Simulation summary

Tb<sub>2</sub>MgGe<sub>2</sub> [P4/mbm] by r2SCAN, for the best-conducting or the mean polarisation (remark: above a zero of ε1 at 0.72 eV that is too damped to count) => lowest plasmon energy ħω_p (highest-conductivity or averaged polarization) 14.77 eV
NiAs-type BeSe by TASK => calculated energy difference ΔE<sub>g</sub> between the smallest direct and fundamental band gaps in TASK 2.47 eV